First-principles data

At the GGA-PBEsol level, CdGaSbS (R3m) (remark: doubtful: it relaxed to a cell whose proportions differ from the given one's by over 8%) shows a highest Γ-point phonon frequency of the simulation cell of 303.3 cm-1.
At the DFT-LDA level, NbVB2 (Pmc21) shows a ΔHf of -0.81 eV per atom.
According to HSE06 hybrid DFT, iron gold fluoride (FeAuF6) (R-3) (-0.8% (10-10) biaxial strain) has a lattice parameter c of 13.80 Å, a calculated density of 5.282 g cm⁻³, an average nearest-neighbor distance of 1.943 Å, a shortest Fe–neighbor distance in the first coordination shell of 1.921 Å, a longest Fe bond length in the first coordination shell of 1.923 Å and a perpendicular strain ε⊥ along the (10-10) normal of 0.422 %.
At the GGA-PBEsol level, intermetallic Fe6Ir2RhAu3 (C2/m) shows a mean density of states in a window of roughly ±0.4 eV centred on EF of 0.865 states/eV per atom, a spin polarization P close to the Fermi level of -21.76 %, a G_VRH of 94.29 GPa, a Young's modulus (Voigt–Reuss–Hill average) of 246.0 GPa, a highest Γ-point phonon frequency of the simulation cell of 252.5 cm-1 and a maximum spin magnetic moment on a single atom of 2.870 μB.